| formula | space group | method | result |
|---|---|---|---|
| Zn₃S₂Te | P3m1 | DFT (LDA) | shear modulus (VRH average) 32.07 GPa; Hill Young's modulus E_H 83.73 GPa; elastic constant C11 122.1 GPa; elastic constant C12 48.28 GPa; elastic constant C13 42.74 GPa |
| Ga₃In₃SeTe₅ | Cm | rVV10 | shear modulus (VRH average) 13.52 GPa; Hill Young's modulus E_H 34.28 GPa; VRH Poisson's ratio 0.268 |
| Rb2PbGe2Se4 | C2/m | PET-OMat-S (machine-learned potential) | shear modulus (VRH average) 9.69 GPa; Hill Young's modulus E_H 25.00 GPa; ω_max(Γ) of the simulation cell 217.8 1/cm; VRH Poisson's ratio 0.291; longitudinal wave speed c_L in a polycrystal 2.579 km s⁻¹; S-wave velocity of the polycrystalline material 1.401 km s⁻¹ |
| V-Mo compound V₃Mo | Cmcm | PET-OMat-S (machine-learned potential) | shear modulus (VRH average) 27.77 GPa; Hill Young's modulus E_H 79.45 GPa; VRH Poisson's ratio 0.431; longitudinal wave speed c_L in a polycrystal 5.552 km s⁻¹; S-wave velocity of the polycrystalline material 1.938 km s⁻¹; elastic-constant Debye temperature T_D 272.3 K |
| ordered MgTa₂Se₁.₅S₂.₅ | Pm | PET-MAD-S 1.6+D3(BJ) (machine-learned potential) | shear modulus (VRH average) 54.47 GPa; Hill Young's modulus E_H 133.9 GPa; ω_max(Γ) of the simulation cell 401.6 1/cm; excess enthalpy over a mechanical mixture of Pnnm MgTa₂S₄ and Pnnm MgTa₂Se₄ 18.84 meV/atom; VRH Poisson's ratio 0.230; longitudinal wave speed c_L in a polycrystal 4.584 km s⁻¹ |
| AlGeP | P3m1 | PET-OMAD-S+D3(BJ) (machine-learned potential) | shear modulus (VRH average) 41.95 GPa; Hill Young's modulus E_H 107.1 GPa; elastic constant C11 144.1 GPa; elastic constant C12 52.64 GPa; elastic constant C13 42.45 GPa; elastic constant C33 155.5 GPa |
| YTaAl | P4/nmm | PET-OMAD-S (machine-learned potential) | shear modulus (VRH average) 29.85 GPa; Hill Young's modulus E_H 79.78 GPa; elastic constant C11 105.4 GPa; elastic constant C12 92.55 GPa; elastic constant C13 48.91 GPa; elastic constant C33 140.3 GPa |
| vanadium tungsten molybdenum germanide (VWMoGe₆) | Fmm2 | PET-OMat-S (machine-learned potential) | shear modulus (VRH average) 116.2 GPa; Hill Young's modulus E_H 276.5 GPa; VRH Poisson's ratio 0.190; longitudinal wave speed c_L in a polycrystal 5.726 km s⁻¹; S-wave velocity of the polycrystalline material 3.543 km s⁻¹; elastic-constant Debye temperature T_D 468.8 K |
| Nb3AsP2 | Fdd2 | MACE-MPA-0 (machine-learned potential) | shear modulus (VRH average) 105.7 GPa; Hill Young's modulus E_H 270.3 GPa; VRH Poisson's ratio 0.278; longitudinal wave speed c_L in a polycrystal 6.955 km s⁻¹; S-wave velocity of the polycrystalline material 3.855 km s⁻¹; elastic-constant Debye temperature T_D 505.6 K |
| ZnCa₂NAs | P4/mmm | PET-OMAD-S (machine-learned potential) | shear modulus (VRH average) 52.81 GPa; Hill Young's modulus E_H 128.1 GPa; elastic constant C11 146.4 GPa; elastic constant C12 13.89 GPa; elastic constant C13 48.60 GPa; elastic constant C33 164.9 GPa |
| Co-Ni-Cu compound Co₂Ni₃Cu₂ | Cm | EAM (force field) | shear modulus (VRH average) 73.13 GPa; Hill Young's modulus E_H 190.7 GPa; ω_max(Γ) of the simulation cell 288.6 1/cm; excess enthalpy over a mechanical mixture of C2/m Co₅Cu₂ and C2/m Ni₅Cu₂ 0.405 meV/atom; VRH Poisson's ratio 0.304; longitudinal wave speed c_L in a polycrystal 5.397 km s⁻¹ |
| Ti-Mo compound TiMo₈ | C2/m | MACE-MPA-0 (machine-learned potential) | shear modulus (VRH average) 104.7 GPa; Hill Young's modulus E_H 280.5 GPa; VRH Poisson's ratio 0.340; longitudinal wave speed c_L in a polycrystal 6.712 km s⁻¹; S-wave velocity of the polycrystalline material 3.306 km s⁻¹; elastic-constant Debye temperature T_D 441.3 K |
| Sr-Ca-Pt-Au compound SrCaPtAu | F-43m | PET-OMAD-S (machine-learned potential) | shear modulus (VRH average) 21.82 GPa; Hill Young's modulus E_H 58.15 GPa; elastic constant C11 86.20 GPa; elastic constant C12 43.77 GPa; elastic constant C44 22.23 GPa; VRH Poisson's ratio 0.333 |
| Mg-Ga compound Mg₃Ga | Cmcm | PET-OMat-S (machine-learned potential) | shear modulus (VRH average) 20.90 GPa; Hill Young's modulus E_H 53.59 GPa; VRH Poisson's ratio 0.282; longitudinal wave speed c_L in a polycrystal 4.949 km s⁻¹; S-wave velocity of the polycrystalline material 2.726 km s⁻¹; elastic-constant Debye temperature T_D 327.6 K |
| HfTlS₂Cl | P2₁/m | DFT-PBEsol | shear modulus (VRH average) 12.26 GPa; Hill Young's modulus E_H 32.25 GPa; VRH Poisson's ratio 0.315; longitudinal wave speed c_L in a polycrystal 2.689 km s⁻¹; S-wave velocity of the polycrystalline material 1.397 km s⁻¹ |
| Cd₄O₂TeSe | I-4 | MACE-MPA-0 (machine-learned potential) | shear modulus (VRH average) 14.99 GPa; Hill Young's modulus E_H 41.36 GPa; ω_max(Γ) of the simulation cell 369.5 1/cm; excess enthalpy over a mechanical mixture of I-42d Cd₂OSe and I-42d Cd₂OTe 13.51 meV/atom; VRH Poisson's ratio 0.380; longitudinal wave speed c_L in a polycrystal 3.559 km s⁻¹ |
| Ni4Cu4Zn | I4/mmm | PET-OMat-S (machine-learned potential) | shear modulus (VRH average) 66.34 GPa; Hill Young's modulus E_H 175.6 GPa; elastic constant C11 282.4 GPa; elastic constant C12 78.06 GPa; elastic constant C13 137.2 GPa; elastic constant C33 218.5 GPa |
| Mg-Fe-Rh compound MgFe₄Rh₅ | P4/mmm | MACE-MPA-0 (machine-learned potential) | shear modulus (VRH average) 65.56 GPa; Hill Young's modulus E_H 174.8 GPa; elastic constant C11 231.1 GPa; elastic constant C12 146.3 GPa; elastic constant C13 152.7 GPa; elastic constant C33 204.1 GPa |
| SrBiO2Cl | P21/m | MACE-MPA-0 (machine-learned potential) | shear modulus (VRH average) 17.19 GPa; Hill Young's modulus E_H 44.59 GPa; VRH Poisson's ratio 0.297; longitudinal wave speed c_L in a polycrystal 3.328 km s⁻¹; S-wave velocity of the polycrystalline material 1.788 km s⁻¹; elastic-constant Debye temperature T_D 210.6 K |
| Pt₂BaAsSb | P2₁/m | PET-OMAD-S (machine-learned potential) | shear modulus (VRH average) 22.46 GPa; Hill Young's modulus E_H 62.44 GPa; VRH Poisson's ratio 0.390; longitudinal wave speed c_L in a polycrystal 3.390 km s⁻¹; S-wave velocity of the polycrystalline material 1.440 km s⁻¹; elastic-constant Debye temperature T_D 172.4 K |
| LaYAgZn | P4mm | PET-MAD-S 1.6 (machine-learned potential) | shear modulus (VRH average) 20.95 GPa; Hill Young's modulus E_H 55.65 GPa; elastic constant C11 70.65 GPa; elastic constant C12 44.19 GPa; elastic constant C13 44.19 GPa; elastic constant C33 81.04 GPa |
| Ti-Ta-Ru-Al compound TiTa₂Ru₆Al₃ | P-3m1 | PET-OMat-S (machine-learned potential) | shear modulus (VRH average) 107.4 GPa; Hill Young's modulus E_H 277.5 GPa; elastic constant C11 364.8 GPa; elastic constant C12 150.2 GPa; elastic constant C13 150.4 GPa; elastic constant C33 365.2 GPa |
| YAgTe2 | P-421m | BEEF-vdW | shear modulus (VRH average) 19.60 GPa; Hill Young's modulus E_H 50.45 GPa; elastic constant C11 57.98 GPa; elastic constant C12 27.69 GPa; elastic constant C13 32.12 GPa; elastic constant C33 54.73 GPa |
| Hf2ZrAuN | P4/mmm | PET-OMat-S (machine-learned potential) | shear modulus (VRH average) 71.35 GPa; Hill Young's modulus E_H 187.4 GPa; excess enthalpy over a mechanical mixture of Pm-3m Hf₃AuN and Pm-3m Zr₃AuN -2.204 meV/atom; VRH Poisson's ratio 0.314; longitudinal wave speed c_L in a polycrystal 4.553 km s⁻¹; S-wave velocity of the polycrystalline material 2.373 km s⁻¹ |